An ordered monolayer of the phosphonic acid C12H11O3P (R-PO(OH)2 → RPO3H* + ½ H2, R = biphenyl-4-yl) on bare Ni(111) (3.85 molecules per nm², 2 per cell) was studied in optB88-vdW on rev-vdW-DF2 geometries (remark: not checked against measurements), where its reaction energy per molecule (from the uncoated surface and the gas, negative if favourable) equals -2.52 eV.